Within HSE06 on r2SCAN geometries, a Zn atom (bonded to 4 O at 1.87 to 2.16 Å) in amorphous gallium-zinc oxide (1:2 Ga:Zn) (melt-quench model no. 4, without defects) (remark: such values missed their lab check; a learned potential made the glass) is found to have a nuclear quadrupole coupling constant C_Q of ⁶⁷Zn of 29.3 MHz.

The Vac_Si-Li_i complex in diamond cubic Si (charge +1, spin 1, about C3v symmetry, nucleus: Si with 4 Si at 2.36 to 2.37 Å, 3.69 Å from the atom with the most spin, mean of 3 alike) was studied in PBEsol on HSE06 geometries (remark: the isotropic part lacks core polarization), where its isotropic HFCC of ²⁹Si equals -8.89 MHz and its axial component b of the ²⁹Si hyperfine tensor (A∥ = a + 2b) equals -2.11 MHz.